{"compound": "cubic tungsten", "space_group": "Im3̄m", "system": "freestanding [100]-oriented nanowire, 0.62 nm in diameter,, 6 atoms per repeat", "method": "PBEsol on rescaled r2SCAN geometries", "electronic density of states at the Fermi energy, N(E_F) [states/(eV atom)]": 1.26}
{"compound": "cubic tantalum metal", "space_group": "Im3̄m", "system": "freestanding 0.7-nm-thick (110)-oriented thin film, 3 atomic layers, with 6.5 O atoms/nm² adsorbed in an ordered layer on the top face", "method": "DFT (r2SCAN)", "DOS(E_F) normalised by the number of atoms in the conductor [states/(eV atom)]": 1.11}
{"compound": "trigonal ditantalum nitride", "space_group": "P3̄m1", "system": "random distribution of Al on the Ta sublattice, 3.0 per 100 lattice sites, or 5% of the Ta sites", "method": "DFT (PBEsol)", "electronic density of states at the Fermi energy, N(E_F) [states/(eV atom)]": 0.38}
{"compound": "TiSi2", "space_group": "Fddd", "system": "free-standing 0.56 nm diameter [001] nanowire, with a the shortest axis and c the longest, 15 atoms per repeat, as Ti5Si10", "method": "PBEsol on rescaled r2SCAN geometries", "remark": "partly reconstructed from the ideal cut", "electronic density of states at the Fermi energy, N(E_F) [states/(eV atom)]": 0.517}
{"compound": "cubic scandium trialuminide", "space_group": "Pm3̄m", "system": "freestanding 1.18-nm-thick (111)-oriented thin film, 5 atomic layers", "method": "RPBE on rescaled r2SCAN geometries", "electronic density of states at the Fermi energy, N(E_F) [states/(eV atom)]": 0.369}
{"compound": "tetragonal molybdenum disilicide", "space_group": "I4/mmm", "system": "freestanding 1.17-nm-thick (001)-oriented thin film, 9 atomic layers, both faces Si-terminated and cut 1.29 Å above the next Mo layer", "method": "RPBE on rescaled r2SCAN geometries", "electronic density of states at the Fermi energy, N(E_F) [states/(eV atom)]": 0.201}
{"compound": "cubic iridium", "space_group": "Fm3̄m", "system": "freestanding 0.77-nm-thick (100)-oriented thin film, 4 atomic layers, with 6.7 N atoms/nm² adsorbed in an ordered layer on the top face", "method": "DFT (r2SCAN)", "DOS(E_F) normalised by the number of atoms in the conductor [states/(eV atom)]": 0.959}
{"compound": "tetragonal titanium aluminide", "space_group": "P4/mmm", "system": "freestanding 0.92-nm-thick (111)-oriented thin film, indices of the four-atom cell, 4 atomic layers", "method": "RPBE on rescaled r2SCAN geometries", "remark": "functionals differ widely on its moments", "electronic density of states at the Fermi energy, N(E_F) [states/(eV atom)]": 0.923}
{"compound": "cubic ruthenium aluminide", "space_group": "Pm3̄m", "system": "freestanding 1.05-nm-thick (110)-oriented thin film, 5 atomic layers, with 7.9 Cl atoms/nm² adsorbed in an ordered layer on the top face", "method": "DFT (r2SCAN)", "remark": "magnetic here, unlike the bulk, perhaps spuriously; functionals differ widely on its moments", "DOS(E_F) normalised by the number of atoms in the conductor [states/(eV atom)]": 0.847}
{"compound": "cubic IrAl", "space_group": "Pm3̄m", "system": "randomly distributed Ir vacancies, 11.8 per 100 lattice sites, or 24% of the Ir sites", "method": "r2SCAN on PBEsol geometries", "electronic density of states at the Fermi energy, N(E_F) [states/(eV atom)]": 0.22}
{"compound": "tetragonal zirconium trialuminide", "space_group": "I4/mmm", "system": "disorder due to antisite defects, D023 structure, long-range order parameter 0.74, where 1 is ordered and 0 random", "method": "DFT (PBEsol)", "electronic density of states at the Fermi energy, N(E_F) [states/(eV atom)]": 0.41, "total energy per atom referenced to the perfect lattice [eV per atom]": 0.150}
{"compound": "cubic cobalt monosilicide", "space_group": "P2₁3", "system": "freestanding [100]-oriented nanowire, 0.43 nm in diameter,, 6 atoms per repeat, as Co3Si3", "method": "PBEsol on rescaled r2SCAN geometries", "remark": "partly reconstructed from the ideal cut; functionals differ widely on its moments", "electronic density of states at the Fermi energy, N(E_F) [states/(eV atom)]": 0.911}
{"compound": "tetragonal niobium arsenide", "space_group": "I4₁md", "system": "freestanding 1.77-nm-thick (001)-oriented thin film, 12 atomic layers, unlike faces with the top one Nb-terminated, with 8.3 O atoms/nm² adsorbed in an ordered layer on the top face", "method": "RPBE on rescaled r2SCAN geometries", "DOS(E_F) normalised by the number of atoms in the conductor [states/(eV atom)]": 0.237}
{"compound": "hexagonal molybdenum phosphide", "space_group": "P6̄m2", "system": "freestanding 0.84-nm-thick (101̄0)-oriented thin film, 6 atomic layers, unlike faces with the top one P-terminated, with 9.7 Cl atoms/nm² adsorbed in an ordered layer on the top face", "method": "PBEsol + non-self-consistent spin-orbit coupling on rescaled r2SCAN geometries", "DOS(E_F) normalised by the number of atoms in the conductor [states/(eV atom)]": 0.688}
{"compound": "cubic copper", "space_group": "Fm3̄m", "system": "freestanding 0.89-nm-thick (100)-oriented thin film, 5 atomic layers", "method": "PBEsol on rescaled r2SCAN geometries", "electronic density of states at the Fermi energy, N(E_F) [states/(eV atom)]": 0.313}
{"compound": "hexagonal tungsten carbide", "space_group": "P6̄m2", "system": "freestanding [0001]-oriented nanowire, 0.87 nm in diameter,, 16 atoms per repeat, as W8C8", "method": "PBEsol on rescaled r2SCAN geometries", "electronic density of states at the Fermi energy, N(E_F) [states/(eV atom)]": 0.640}
{"compound": "cubic aluminum", "space_group": "Fm3̄m", "system": "freestanding [111]-oriented nanowire, 0.45 nm in diameter,, 7 atoms per repeat", "method": "RPBE on rescaled r2SCAN geometries", "electronic density of states at the Fermi energy, N(E_F) [states/(eV atom)]": 0.227}
{"compound": "RhAl", "space_group": "Pm-3m", "system": "randomly placed Cu atoms on Al sites, 2.8 per 100 lattice sites, or 6% of the Al sites", "method": "LDA on PBEsol geometries", "electronic density of states at the Fermi energy, N(E_F) [states/(eV atom)]": 0.15}
{"compound": "RhSi", "space_group": "P213", "system": "free-standing 0.54 nm thick (111) film, 8 atomic layers, unlike faces with the top one Rh-terminated and cut 0.81 Å above the next Si layer", "method": "DFT (r2SCAN)", "electronic density of states at the Fermi energy, N(E_F) [states/(eV atom)]": 0.723}
{"compound": "structurally amorphous Mo₈₀P₂₀", "system": "melt-quenched", "method": "LDA on PBEsol geometries", "remark": "a learned potential made the glass", "Fermi-level density of states [states/(eV atom)]": 0.75}
{"compound": "hexagonal tantalum mononitride", "space_group": "P6̄m2", "system": "freestanding [21̄1̄0]-oriented nanowire, 0.61 nm in diameter,, 8 atoms per repeat, as Ta4N4", "method": "PBEsol on rescaled r2SCAN geometries", "electronic density of states at the Fermi energy, N(E_F) [states/(eV atom)]": 0.438}
{"compound": "orthorhombic iridium monosilicide", "space_group": "Pnma", "system": "randomly distributed Si vacancies, 12.0 per 100 lattice sites, or 24% of the Si sites", "method": "DFT (PBEsol)", "remark": "a cell changed shape, which a film might not allow", "electronic density of states at the Fermi energy, N(E_F) [states/(eV atom)]": 0.40}
{"compound": "cubic platinum", "space_group": "Fm3̄m", "system": "freestanding 1.8-nm-thick (110)-oriented thin film, 13 atomic layers", "method": "DFT (PBEsol)", "electronic density of states at the Fermi energy, N(E_F) [states/(eV atom)]": 2.09}
{"compound": "tetragonal diplatinum silicide", "space_group": "I4/mmm", "system": "randomly distributed Si vacancies, 6.1 per 100 lattice sites, or 18% of the Si sites", "method": "r2SCAN on PBEsol geometries", "remark": "even the perfect host changes shape in PBEsol, so it may not keep this structure", "electronic density of states at the Fermi energy, N(E_F) [states/(eV atom)]": 0.27}